First-principles data

Ga1 N1, Mg incorporated on the Ga sublattice adjacent to an interstitial F atom, charge -1, spin 1/2, about Cs symmetry, nucleus: Ga with 4 N at 1.95 to 1.96 Å, 1.95 Å from the atom with the most spin, mean of 2 alike by PBEsol on HSE06 geometries (remark: the isotropic part lacks core polarization) => gallium-69 contact hyperfine constant -65.8 MHz, ⁶⁹Ga anisotropic hyperfine parameter b (A∥ = a + 2b) -1.40 MHz